{"formula": "tetragonal Tl2Li", "sg": "#139", "xc": "DFT (r2SCAN)", "magnetic moment [μB/atom]": 0.00}
{"formula": "tetragonal CuAgB2Se4", "sg": "#82", "xc": "DFT (r2SCAN)", "magnetic moment [μB/atom]": 0.00}
{"formula": "tetragonal BiHf2", "sg": "#139", "xc": "DFT-PBE", "magnetic moment [μB/atom]": 0.00}
{"formula": "tetragonal Al3BeLa", "sg": "#107", "xc": "DFT (r2SCAN)", "magnetic moment [μB/atom]": 0.00}
{"formula": "tetragonal Mn5LiN4", "sg": "#111", "xc": "DFT (r2SCAN)", "magnetic moment [μB/atom]": 0.41}
{"formula": "tetragonal Ir2EuSi2", "sg": "#139", "xc": "DFT-PBE", "magnetic moment [μB/atom]": 1.36}
{"formula": "monoclinic Cu5LuS4", "sg": "#15", "xc": "DFT-PBE", "magnetic moment [μB/atom]": 0.00}
{"formula": "monoclinic NaPS3", "sg": "#9", "xc": "DFT (r2SCAN)", "magnetic moment [μB/atom]": 0.00}
{"formula": "orthorhombic TcKOF3", "sg": "#63", "xc": "DFT (r2SCAN)", "magnetic moment [μB/atom]": 0.00}
{"formula": "tetragonal lithium tetrahydroberyllate", "sg": "#122", "xc": "DFT (r2SCAN)", "magnetic moment [μB/atom]": 0.00}
{"formula": "Sc2Al", "sg": "P63/mmc", "xc": "DFT (r2SCAN)", "magnetic moment [μB/atom]": 0.26}
{"formula": "monoclinic YKP2S6", "sg": "#4", "xc": "DFT (r2SCAN)", "magnetic moment [μB/atom]": 0.00}
{"formula": "monoclinic AgRbCsF6", "sg": "#8", "xc": "DFT (r2SCAN)", "remark": "the magnetic order is undecided", "magnetic moment [μB/atom]": 0.00}
{"formula": "tetragonal GaBe3Pd5Li", "sg": "#123", "xc": "DFT (r2SCAN)", "magnetic moment [μB/atom]": 0.00}
{"formula": "tetragonal chromium vanadate", "sg": "#109", "xc": "hybrid DFT (HSE06)", "magnetic moment [μB/atom]": 0.50}
{"formula": "orthorhombic Mn3Cs2Te4", "sg": "#72", "xc": "DFT (r2SCAN)", "magnetic moment [μB/atom]": 0.00}
{"formula": "orthorhombic BeU4Si3", "sg": "#59", "xc": "DFT (r2SCAN)", "magnetic moment [μB/atom]": 0.04}
{"formula": "RhSBr5", "sg": "P-1", "xc": "r2SCAN+rVV10", "magnetic moment [μB/atom]": 0.00}
{"formula": "RaTiO3", "sg": "P63/mmc", "xc": "DFT (r2SCAN)", "magnetic moment [μB/atom]": 0.00}
{"formula": "monoclinic CoFeO5P", "sg": "#15", "xc": "hybrid DFT (HSE06)", "magnetic moment [μB/atom]": 0.00}
{"formula": "tetragonal ordered K0.5Li0.5MgP", "sg": "#129", "xc": "r2SCANh", "magnetic moment [μB/atom]": 0.00}
{"formula": "monoclinic ordered Cs0.5Rb0.5Sn", "sg": "#15", "xc": "DFT (r2SCAN)", "magnetic moment [μB/atom]": 0.00}
{"formula": "TlCuAu2S2", "sg": "C2/m", "xc": "hybrid DFT (HSE06)", "magnetic moment [μB/atom]": 0.00}
{"formula": "Sc2HfCuP3", "sg": "P-6m2", "xc": "DFT-PBE", "magnetic moment [μB/atom]": 0.00}
{"formula": "monoclinic Fe5Li3O9", "sg": "#4", "xc": "DFT (r2SCAN)", "magnetic moment [μB/atom]": 0.00}
{"formula": "orthorhombic Pb2NiMg", "sg": "#63", "xc": "DFT (r2SCAN)", "magnetic moment [μB/atom]": 0.00}
{"formula": "γ-copper(I) iodide", "sg": "#216", "xc": "DFT (r2SCAN)", "magnetic moment [μB/atom]": 0.00}
{"formula": "rhombohedral ScCu3O6", "sg": "#166", "xc": "DFT (r2SCAN)", "magnetic moment [μB/atom]": 0.00}
{"formula": "orthorhombic TiPO3F3", "sg": "#29", "xc": "r2SCAN+rVV10", "magnetic moment [μB/atom]": 0.00}
{"formula": "tetragonal Co2LuP2", "sg": "#139", "xc": "DFT (r2SCAN)", "magnetic moment [μB/atom]": 0.00}
{"formula": "tetragonal Fe2PbBaO6", "sg": "#123", "xc": "DFT (r2SCAN)", "magnetic moment [μB/atom]": 0.80}
{"formula": "triclinic TcP4", "sg": "#2", "xc": "DFT (r2SCAN)", "magnetic moment [μB/atom]": 0.00}